DFT results

- single Sc atom on free-standing ML 1H-WS<sub>2</sub> with an in-plane S divacancy, both vacancies in the top face at adjacent sites: rev-vdW-DF2 on r2SCAN+rVV10 geometries (remark: not checked against measurements) barrier to pass through the sheet from where it lands (from above) 5.06 eV, barrier to pass through the sheet from where it lands (from below) 3.06 eV
- one Se atom on free-standing graphene with a six-atom hole (one ring) whose 6 rim atoms each carry one H: r2SCAN+rVV10 (remark: r2SCAN+rVV10 missed the one such barrier measured) energy relative to the free atom (at the transition state for passing through) 0.28 eV
- Pb2ZrTiO6 (R3m), Pd on Zr's site: r2SCAN with HSE06 band edges (remark: such peaks were too low in GaN) emission peak if radiative (electron capture at charge 0) 0.83 eV
- borosilicate glass (BSG) with 4 B atoms per 15 Si atoms (Si<sub>30</sub>B<sub>8</sub>O<sub>72</sub> cell), reaction B-O + H2 → B-H + H-O of one molecule with one B-O bond, for cleavage of an individual 1.37 Å B–O bond chosen for a low-lying transition state, target B bearing 3 O, departing O shared by 1 B and 1 Si, bridging angle 125°: rev-vdW-DF2 on r2SCAN+rVV10 geometries (remark: barely checked against measurements; the glass is a bond-switching model; probably about 0.2 eV too low, to judge by coupled cluster on molecules; the attacked bond doesn't fully break) transition-state energy (relative to the free gas and the empty glass) 1.81 eV, activation barrier (from the molecule's lowest state beside the bond) 1.88 eV